{"compound": "HfAuAl", "space_group": "P-6m2, no. 187", "system": "point defect V_{Hf}^{×}, 36-atom cell, from the pure elements", "method": "PET-OMAD-S (machine-learned potential)", "formation energy [eV]": 2.25}
{"compound": "UWB4", "space_group": "Cmmm, no. 65", "system": "point defect V_{U}^{×}, 24-atom cell, from the pure elements", "method": "SevenNet-0 (machine-learned potential)", "formation energy [eV]": 3.33}
{"compound": "Ga3AlN3As", "space_group": "Pm, no. 6", "system": "point defect V_{Ga}^{×} (site 1 of 6), 32-atom cell, from the pure elements", "method": "r2SCAN+D4", "remark": "doubtful: it includes the strain energy of another functional's geometry", "formation energy [eV]": 2.25}
{"compound": "LaCoC", "space_group": "P4_2/mmc, no. 131", "system": "point defect H_{i}^{×}, 24-atom cell, from the pure elements", "method": "DFT-r2SCAN", "formation energy [eV]": -0.57}
{"compound": "WMoRuIr", "space_group": "Pmmm", "system": "neutral Ir vacancy, 32-atom cell, from the pure elements", "method": "DFT-PBEsol", "formation energy [eV]": 3.92}
{"compound": "HfPt8", "space_group": "I4/mmm", "system": "neutral Pt vacancy (next to 2 Hf and 10 Pt), 27-atom cell, Pt-rich", "method": "DFT-HSE06", "remark": "doubtful: it includes the strain energy of another functional's geometry", "formation energy [eV]": 1.20}
{"compound": "ordered Ga0.4Al0.6P0.2As0.8", "space_group": "Imm2, no. 44", "system": "point defect Al_{As}^{×} (site 2 of 4), 30-atom cell, from the pure elements", "method": "OFR2", "remark": "doubtful: it includes the strain energy of another functional's geometry", "formation energy [eV]": 3.17}
{"compound": "Ga8P7As", "space_group": "P1", "system": "neutral Ga vacancy (site 2 of 8), 32-atom cell, from the pure elements", "method": "SevenNet-l3i5+D3(BJ) (machine-learned potential)", "formation energy [eV]": 3.06}
{"compound": "CuCdAlS3", "space_group": "Cm, no. 8", "system": "point defect V_{S}^{×} (next to 2 Al, 1 Cd and 1 Cu), 36-atom cell, from the pure elements", "method": "DFT-PBEsol", "formation energy [eV]": 3.52}
{"compound": "ordered Mg0.125Cd0.5Zn0.375S", "space_group": "Pm, no. 6", "system": "point defect V_{Cd}^{×} (site 4 of 4), 32-atom cell, from the pure elements", "method": "SevenNet-0 (machine-learned potential)", "formation energy [eV]": 3.37}
{"compound": "Cu8In3Sn", "space_group": "Cm, no. 8", "system": "point defect V_{In}^{×} (next to 12 Cu, 1 In and 3 Sn), 36-atom cell, from the pure elements", "method": "DFT-HSE06", "remark": "doubtful: it includes the strain energy of another functional's geometry", "formation energy [eV]": 0.64}
{"compound": "ordered Sc0.625In0.375N", "space_group": "Pmmm, no. 47", "system": "point defect V_{Sc}^{×} (site 1 of 2), 32-atom cell, from the pure elements", "method": "DFT-PBEsol", "formation energy [eV]": 9.12}